Computed values

With one-shot HSE06 on r2SCAN+rVV10 orbitals and geometries, we obtain for an unsupported (111) nanosheet comprising 5 cationic layers of orthorhombic Pca21-ZrO2 (polar axis c, with 2 × (OH⁻ added on the positive face and H⁺ added on the negative face) per 46 Å² cell) (remark: not checked against measurements; includes the effect of the field from its faces' net charge) a surface excess energy per unit area relative to the parent crystal and gaseous H2O at 0 K, averaged over both sides of 0.736 J m⁻², a relative energy ΔE taking the bulk m-phase (P21/c) and isolated H2O at 0 K as zero of 272.5 meV per cation and an energy of reaction of the pristine film with H2O, per charge pair formed on its faces (negative if exothermic) of -1.455 eV.

With LDA on r2SCAN+rVV10 geometries, we obtain for a free-standing (001) film of 6 cation layers cut from polar orthorhombic (Pca21) HfO2 (polar axis c, with 1 NH3 taken up on each face per 26 Å² cell, faces named by its polarization as cut) (remark: not checked against measurements; the film left that phase as it relaxed, and what it became depends on the search) a surface excess energy per unit area relative to the parent crystal and gaseous NH3 at 0 K, averaged over both sides of 0.769 J m⁻² and a relative energy ΔE taking the bulk m-phase (P21/c) and isolated NH3 at 0 K as zero of 258.1 meV per cation.

With PBEsol on r2SCAN+rVV10 geometries, we obtain for a slab model of the monoclinic Hf0.5Zr0.5O2 (101) surface (P21/c, free-standing, 3 cation layers) (Hf and Zr in alternate planes, bare) (remark: not checked against measurements; the film left that phase as it relaxed, and what it became depends on the search) a slab energy in excess of the bulk crystal divided by the total area of both surfaces of 1.189 J m⁻², a relative energy with the bulk monoclinic (P21/c) phase set to zero of 1018.3 meV per cation and an absolute electrostatic potential energy difference between the vacuum regions on either side of the slab of 0.06 eV.